Calculated properties

tetragonal TiTaGe2Sb2(001) (space group P4mm) (top layer Sb, then Ti and, on the other side, top layer Sb, then Ta) was studied in DFT-r2SCAN, where its mean surface energy γ equals 0.90 J/m2 and its average tensile surface stress (τ_11 + τ_22)/2 equals 1.8 N/m. Within DFT-r2SCAN, a (001) slab of tetragonal hafnium silicide (Hf5Si4) (space group P41212) (top layer a half layer of Hf, then Hf and Si) is found to have a mean surface energy γ of 2.18 J/m2 and an average tensile surface stress (τ_11 + τ_22)/2 of 1.7 N/m. Within DFT-r2SCAN, a (101) slab of orthorhombic thulium iron germanide (Tm3Fe4Ge4) (space group Immm) (top layer Tm, then Tm and Ge and, on the other side, top layer Tm, then Ge) is found to have a mean surface energy γ of 1.79 J/m2 and an average tensile surface stress (τ_11 + τ_22)/2 of 1.4 N/m. Within r2SCAN+rVV10, a (001) slab of monoclinic vanadium telluride (V5Te8) (space group C2/m) (top layer 2 Te, then V and, on the other side, top layer Te, then Te and 2 V) is found to have a mean surface energy γ of 0.76 J/m2 and an average tensile surface stress (τ_11 + τ_22)/2 of 0.7 N/m.